Cu2CoS3 (space group Pmmn) (+1% uniaxial strain along [001], other dimensions held) was studied in r2SCAN meta-GGA, where its density of states within about 0.4 eV of the Fermi energy equals 0.595 states/eV per atom.